DFT results

A Ga atom (bonded to 5 O; 3.88 Å from the defect) at an O vacancy (charge 0; the missing O was bonded to 1 In and 3 Zn; nearest metals In at 1.6 Å, Zn at 1.8 Å, Zn at 2.2 Å, Zn at 2.6 Å and In at 3.2 Å) in InGaZnO4 with an amorphous structure was studied in DFT (r2SCAN) (remark: not checked against measurements; a learned potential made the glass; with the core hole its sign may differ), where its ΔEB(Ga 1s, initial state) with respect to the pristine-film Ga average equals -0.30 eV and its Ga 1s binding energy shift without final-state effects, relative to the same atom in the absence of the defect equals -0.08 eV.